gaseous pyridine | binary-encounter-Bethe (BEB) theory on Hartree-Fock orbitals with an ωB97M-V threshold (remark: not checked against measurements) | total electron-impact ionization cross section at 10 eV 0.0836 Å² | total electron-impact ionization cross section at 12 eV 0.804 Å² | total electron-impact ionization cross section at 15 eV 1.94 Å²
gaseous InMe2(SiMe3), name: dimethyl(trimethylsilyl)indium | binary-encounter-Bethe (BEB) theory on G0W0 levels//ωB97X-D3(BJ) (remark: not checked against measurements) | total electron-impact ionization cross section at 10 eV 0.582 Å² | total electron-impact ionization cross section at 12 eV 1.65 Å² | total electron-impact ionization cross section at 15 eV 4.41 Å² | total electron-impact ionization cross section at 20 eV 10.3 Å² | total electron-impact ionization cross section at 30 eV 18.2 Å² | total electron-impact ionization cross section at 50 eV 24.2 Å²
gaseous Y(NH2)(OiPr)2, name: amidodiisopropoxoyttrium | binary-encounter-Bethe (BEB) theory on G0W0 levels//ωB97X-D3(BJ) (remark: not checked against measurements) | total electron-impact ionization cross section at 10 eV 0.304 Å² | total electron-impact ionization cross section at 12 eV 1.49 Å² | total electron-impact ionization cross section at 15 eV 4.48 Å² | total electron-impact ionization cross section at 20 eV 10.9 Å² | total electron-impact ionization cross section at 30 eV 20.0 Å² | total electron-impact ionization cross section at 50 eV 27.6 Å²
gaseous TaPhF4, name: tetrafluoro(phenyl)tantalum | binary-encounter-Bethe (BEB) theory on G0W0 levels//ωB97X-D3(BJ) (remark: not checked against measurements) | total electron-impact ionization cross section at 10 eV 0.0425 Å² | total electron-impact ionization cross section at 12 eV 0.679 Å² | total electron-impact ionization cross section at 15 eV 2.10 Å² | total electron-impact ionization cross section at 20 eV 6.18 Å² | total electron-impact ionization cross section at 30 eV 13.0 Å² | total electron-impact ionization cross section at 50 eV 19.2 Å²
gaseous SiCl3(StBu), name: (tert-butanethiolato)trichlorosilane | binary-encounter-Bethe (BEB) theory on G0W0 levels//ωB97X-D3(BJ) (remark: not checked against measurements) | total electron-impact ionization cross section at 10 eV 0.0581 Å² | total electron-impact ionization cross section at 12 eV 0.593 Å² | total electron-impact ionization cross section at 15 eV 3.65 Å² | total electron-impact ionization cross section at 20 eV 10.4 Å² | total electron-impact ionization cross section at 30 eV 19.7 Å² | total electron-impact ionization cross section at 50 eV 26.9 Å²
gaseous Sn(hmds)(OH), name: (bis(trimethylsilyl)amido)(hydroxo)tin | binary-encounter-Bethe (BEB) theory on Hartree-Fock orbitals with an ωB97M-V threshold (remark: not checked against measurements) | total electron-impact ionization cross section at 10 eV 0.421 Å² | total electron-impact ionization cross section at 12 eV 1.34 Å² | total electron-impact ionization cross section at 15 eV 4.04 Å² | total electron-impact ionization cross section at 20 eV 11.3 Å² | total electron-impact ionization cross section at 30 eV 21.5 Å² | total electron-impact ionization cross section at 50 eV 29.5 Å²
gaseous BMe2(OPh), name: dimethyl(phenoxy)borane | binary-encounter-Bethe (BEB) theory on Hartree-Fock orbitals with an ωB97M-V threshold (remark: not checked against measurements) | total electron-impact ionization cross section at 10 eV 0.326 Å² | total electron-impact ionization cross section at 12 eV 1.03 Å² | total electron-impact ionization cross section at 15 eV 2.60 Å² | total electron-impact ionization cross section at 20 eV 6.83 Å² | total electron-impact ionization cross section at 30 eV 13.5 Å² | total electron-impact ionization cross section at 50 eV 19.3 Å²
gaseous RhS, name: rhodium monosulfide | binary-encounter-Bethe (BEB) theory on G0W0 levels//ωB97X-D3(BJ) (remark: not checked against measurements) | total electron-impact ionization cross section at 10 eV 0.660 Å² | total electron-impact ionization cross section at 12 eV 1.89 Å² | total electron-impact ionization cross section at 15 eV 3.85 Å² | total electron-impact ionization cross section at 20 eV 6.31 Å² | total electron-impact ionization cross section at 30 eV 9.27 Å² | total electron-impact ionization cross section at 50 eV 11.2 Å²
gaseous Ir(CO)2, name: dicarbonyliridium | binary-encounter-Bethe (BEB) theory on G0W0 levels//ωB97X-D3(BJ) (remark: not checked against measurements) | total electron-impact ionization cross section at 10 eV 0.515 Å² | total electron-impact ionization cross section at 12 eV 1.64 Å² | total electron-impact ionization cross section at 15 eV 3.13 Å² | total electron-impact ionization cross section at 20 eV 5.62 Å² | total electron-impact ionization cross section at 30 eV 9.39 Å² | total electron-impact ionization cross section at 50 eV 12.4 Å²
gaseous GeCl2(C2H4), name: dichloro(ethylene)germanium | binary-encounter-Bethe (BEB) theory on G0W0 levels//ωB97X-D3(BJ) (remark: not checked against measurements) | total electron-impact ionization cross section at 10 eV 0.0498 Å² | total electron-impact ionization cross section at 12 eV 0.701 Å² | total electron-impact ionization cross section at 15 eV 2.99 Å² | total electron-impact ionization cross section at 20 eV 6.91 Å² | total electron-impact ionization cross section at 30 eV 12.2 Å² | total electron-impact ionization cross section at 50 eV 15.9 Å²
gaseous SbH3, name: antimony trihydride | binary-encounter-Bethe (BEB) theory on G0W0 levels//ωB97X-D3(BJ) (remark: not checked against measurements) | total electron-impact ionization cross section at 10 eV 0.0315 Å² | total electron-impact ionization cross section at 12 eV 0.493 Å² | total electron-impact ionization cross section at 15 eV 1.72 Å² | total electron-impact ionization cross section at 20 eV 3.43 Å² | total electron-impact ionization cross section at 30 eV 5.40 Å² | total electron-impact ionization cross section at 50 eV 6.34 Å²
gaseous NbOBr, name: bromooxoniobium | binary-encounter-Bethe (BEB) theory on Hartree-Fock orbitals with an ωB97M-V threshold (remark: not checked against measurements) | total electron-impact ionization cross section at 10 eV 0.283 Å²
gaseous MoF2Cl, name: chlorodifluoromolybdenum | binary-encounter-Bethe (BEB) theory on Hartree-Fock orbitals with an ωB97M-V threshold (remark: not checked against measurements) | total electron-impact ionization cross section at 10 eV 0.0126 Å² | total electron-impact ionization cross section at 12 eV 0.113 Å²
gaseous Sb(SH)3, name: tris(sulfanyl)antimony | binary-encounter-Bethe (BEB) theory on G0W0 levels//ωB97X-D3(BJ) (remark: not checked against measurements) | total electron-impact ionization cross section at 10 eV 0.266 Å² | total electron-impact ionization cross section at 12 eV 1.70 Å² | total electron-impact ionization cross section at 15 eV 4.68 Å² | total electron-impact ionization cross section at 20 eV 9.20 Å² | total electron-impact ionization cross section at 30 eV 14.6 Å² | total electron-impact ionization cross section at 50 eV 17.8 Å²
gaseous LaMe3, name: trimethyllanthanum | binary-encounter-Bethe (BEB) theory on G0W0 levels//ωB97X-D3(BJ) (remark: not checked against measurements) | total electron-impact ionization cross section at 10 eV 1.17 Å² | total electron-impact ionization cross section at 12 eV 2.47 Å² | total electron-impact ionization cross section at 15 eV 5.17 Å² | total electron-impact ionization cross section at 20 eV 9.17 Å² | total electron-impact ionization cross section at 30 eV 14.3 Å² | total electron-impact ionization cross section at 50 eV 17.8 Å²
gaseous BClI, name: chloroiodoboron | binary-encounter-Bethe (BEB) theory on G0W0 levels//ωB97X-D3(BJ) (remark: not checked against measurements) | total electron-impact ionization cross section at 10 eV 0.175 Å² | total electron-impact ionization cross section at 12 eV 0.883 Å² | total electron-impact ionization cross section at 15 eV 2.51 Å² | total electron-impact ionization cross section at 20 eV 5.20 Å² | total electron-impact ionization cross section at 30 eV 8.47 Å² | total electron-impact ionization cross section at 50 eV 10.5 Å²